Task: estimate the HSE06 result for tetragonal P2 V3 Zr1 (I4mm).
Answer: wavenumber of the lowest-lying optical phonon at the Brillouin zone centre (negative if imaginary) 127.2 1/cm

Q: What does PET-OMat-S (machine-learned potential) give for Pb4SSe2Te (Pmm2)?
A: The formation energy is -0.50 eV/atom.

Q: What does HISS give for orthorhombic ordered Ba₀.₅Sr₀.₅Rh₂GeAs (Amm2)?
A: The density of electronic states g(E) within roughly 0.4 eV on either side of the Fermi level is 0.250 states/eV per atom.

Task: estimate the PBEsol result for tetragonal ordered KNaS₀.₅Se₀.₅ (P4mm).
Answer: formation energy -1.08 eV/atom

Task: estimate the r2SCAN result for rhombohedral ordered Hg₀.₄Zn₀.₆S₀.₄Te₀.₆ (R3m) (biaxially strained by +1% in the (101̄0) plane).
Answer: cell volume per atom 27.7 Å³ per atom

As measured, GaN (P63mc) has a formation enthalpy of -37.7 kcal/mol (N2 equilibrium pressure).
Task: estimate the RPA@r2SCAN result for tetragonal gallium nitride (GaN) (P4₂/mnm).
Answer: formation energy -0.58 eV/atom

Task: estimate the HISS result for orthorhombic C3 Nb1 Ta2 (Amm2).
Answer: cell volume per atom 11.3 Å³ per atom

Q: What does N12-SX give for Ba2IrH5 (I4mm)?
A: The computed bandgap energy is 0.77 eV.